Simulation summary

Task: estimate the a collision-limit estimate on CCSD(T)//PBE0-D3(BJ) result for the gas-phase reaction BMe2(OCH2CF3) → BMe2 + OCH2CF3 (remark: not checked against measurements).
Answer: log10 of an upper bound on the high-pressure rate constant in s⁻¹ at 200 °C -44.0, log10 of an upper bound on the high-pressure rate constant in s⁻¹ at 300 °C -32.7 and log10 of an upper bound on the high-pressure rate constant in s⁻¹ at 400 °C -24.8

Q: What does a collision-limit estimate on PBE0-D3(BJ) give for the gas-phase reaction Rh(EtCp)(C2H4)2 → Rh(EtCp)(C2H4) + C2H4 (remark: not checked against measurements)?
A: The log10 of an upper bound on the high-pressure rate constant in s⁻¹ at 200 °C is 0.1, the log10 of an upper bound on the high-pressure rate constant in s⁻¹ at 300 °C is 3.3 and the log10 of an upper bound on the high-pressure rate constant in s⁻¹ at 400 °C is 5.6.

Task: estimate the a collision-limit estimate on CCSD(T)//PBE0-D3(BJ) result for the gas-phase reaction ReBr2 → ReBr + Br (remark: not checked against measurements; a ground state's spin is unsure).
Answer: log10 of an upper bound on the high-pressure rate constant in s⁻¹ at 200 °C -27.7, log10 of an upper bound on the high-pressure rate constant in s⁻¹ at 300 °C -19.9 and log10 of an upper bound on the high-pressure rate constant in s⁻¹ at 400 °C -14.5

Task: estimate the a collision-limit estimate on ωB97M(2)//PBE0-D3(BJ) result for the gas-phase reaction Pd(C5Me5)2 → Pd(C5Me5) + C5Me5 (remark: not checked against measurements; far from the other functionals; a ground state's spin is unsure).
Answer: log10 of an upper bound on the high-pressure rate constant in s⁻¹ at 200 °C -10.9, log10 of an upper bound on the high-pressure rate constant in s⁻¹ at 300 °C -5.1 and log10 of an upper bound on the high-pressure rate constant in s⁻¹ at 400 °C -1.1

Q: What does a collision-limit estimate on CCSD(T)//PBE0-D3(BJ) give for the gas-phase reaction PCl2(NEtMe) → PCl2 + NEtMe (remark: not checked against measurements)?
A: The log10 of an upper bound on the high-pressure rate constant in s⁻¹ at 200 °C is -13.8, the log10 of an upper bound on the high-pressure rate constant in s⁻¹ at 300 °C is -7.9 and the log10 of an upper bound on the high-pressure rate constant in s⁻¹ at 400 °C is -3.8.

Q: What does a collision-limit estimate on CCSD(T)//PBE0-D3(BJ) give for the gas-phase reaction PMeCl2 → PCl2 + Me (remark: not checked against measurements)?
A: The log10 of an upper bound on the high-pressure rate constant in s⁻¹ at 200 °C is -13.8, the log10 of an upper bound on the high-pressure rate constant in s⁻¹ at 300 °C is -8.2 and the log10 of an upper bound on the high-pressure rate constant in s⁻¹ at 400 °C is -4.3.

Task: estimate the a collision-limit estimate on ωB97M(2)//PBE0-D3(BJ) result for the gas-phase reaction ScCp2(NEtMe) → ScCp2 + NEtMe (remark: not checked against measurements).
Answer: log10 of an upper bound on the high-pressure rate constant in s⁻¹ at 200 °C -15.1, log10 of an upper bound on the high-pressure rate constant in s⁻¹ at 300 °C -8.9 and log10 of an upper bound on the high-pressure rate constant in s⁻¹ at 400 °C -4.5

Q: What does a collision-limit estimate on PBE0-D3(BJ) give for the gas-phase reaction Ni(C2H4)(CO)3 → Ni(CO)3 + C2H4 (remark: not checked against measurements)?
A: The log10 of an upper bound on the high-pressure rate constant in s⁻¹ at 200 °C is 10.0, the log10 of an upper bound on the high-pressure rate constant in s⁻¹ at 300 °C is 11.3 and the log10 of an upper bound on the high-pressure rate constant in s⁻¹ at 400 °C is 12.2.

Task: estimate the a collision-limit estimate on ωB97M(2)//PBE0-D3(BJ) result for the gas-phase reaction PCl2(NHtBu) → PCl2 + NHtBu (remark: not checked against measurements).
Answer: log10 of an upper bound on the high-pressure rate constant in s⁻¹ at 200 °C -16.6, log10 of an upper bound on the high-pressure rate constant in s⁻¹ at 300 °C -10.2 and log10 of an upper bound on the high-pressure rate constant in s⁻¹ at 400 °C -5.7

Task: estimate the a collision-limit estimate on PBE0-D3(BJ) result for the gas-phase reaction SiF3(acac) → SiF2(acac) + F (acac: acetylacetonato) (remark: not checked against measurements).
Answer: log10 of an upper bound on the high-pressure rate constant in s⁻¹ at 200 °C -35.1, log10 of an upper bound on the high-pressure rate constant in s⁻¹ at 300 °C -25.9 and log10 of an upper bound on the high-pressure rate constant in s⁻¹ at 400 °C -19.5

Task: estimate the a collision-limit estimate on PBE0-D3(BJ) result for the gas-phase reaction InHMe2 → InMe2 + H (remark: not checked against measurements).
Answer: log10 of an upper bound on the high-pressure rate constant in s⁻¹ at 200 °C -14.7, log10 of an upper bound on the high-pressure rate constant in s⁻¹ at 300 °C -9.2 and log10 of an upper bound on the high-pressure rate constant in s⁻¹ at 400 °C -5.4

Task: estimate the a collision-limit estimate on PBE0-D3(BJ) result for the gas-phase reaction InCpCl2 → InCpCl + Cl (remark: not checked against measurements).
Answer: log10 of an upper bound on the high-pressure rate constant in s⁻¹ at 200 °C -21.8, log10 of an upper bound on the high-pressure rate constant in s⁻¹ at 300 °C -15.0 and log10 of an upper bound on the high-pressure rate constant in s⁻¹ at 400 °C -10.2

Task: estimate the a collision-limit estimate on ωB97M-V//PBE0-D3(BJ) result for the gas-phase reaction Ti(MeCp)(NMe2)3 → Ti(MeCp)(NMe2)2 + NMe2 (remark: not checked against measurements; unsure, as CCSD(T) disagrees).
Answer: log10 of an upper bound on the high-pressure rate constant in s⁻¹ at 200 °C -7.9, log10 of an upper bound on the high-pressure rate constant in s⁻¹ at 300 °C -3.0 and log10 of an upper bound on the high-pressure rate constant in s⁻¹ at 400 °C 0.4

Task: estimate the a collision-limit estimate on CCSD(T)//PBE0-D3(BJ) result for the gas-phase reaction ZnMe(OEt) → Zn(OEt) + Me (remark: not checked against measurements).
Answer: log10 of an upper bound on the high-pressure rate constant in s⁻¹ at 200 °C -18.3, log10 of an upper bound on the high-pressure rate constant in s⁻¹ at 300 °C -12.0 and log10 of an upper bound on the high-pressure rate constant in s⁻¹ at 400 °C -7.6

Task: estimate the a collision-limit estimate on CCSD(T)//PBE0-D3(BJ) result for the gas-phase reaction TaF4(NH2) → TaF3(NH2) + F (remark: not checked against measurements).
Answer: log10 of an upper bound on the high-pressure rate constant in s⁻¹ at 200 °C -49.3, log10 of an upper bound on the high-pressure rate constant in s⁻¹ at 300 °C -37.6 and log10 of an upper bound on the high-pressure rate constant in s⁻¹ at 400 °C -29.3

Q: What does a collision-limit estimate on CCSD(T)//PBE0-D3(BJ) give for the gas-phase reaction PdI → Pd + I (remark: not checked against measurements)?
A: The log10 of an upper bound on the high-pressure rate constant in s⁻¹ at 200 °C is -7.3, the log10 of an upper bound on the high-pressure rate constant in s⁻¹ at 300 °C is -3.6 and the log10 of an upper bound on the high-pressure rate constant in s⁻¹ at 400 °C is -1.0.